Calculated properties

a-SiO₂ terminated by OH at an areal density of 4.1 nm⁻², band of the O-H stretch of hydrogen-bonded OH bonded to Si (the higher in wavenumber of 2 such; one mode per cell) at the reacting site after the step O-H* + O-Ru(C5H5)* → (O)2Ru* + CpH (earlier: RuCp2 binds at O-H and loses Cp as CpH), cell area 1.5 nm² / rev-vdW-DF2 (remark: not checked against measurements; one small patch, and a learned potential made the glass; the product may have lower forms) / IIR per cell (E ⊥ surface): 2.0 km/mol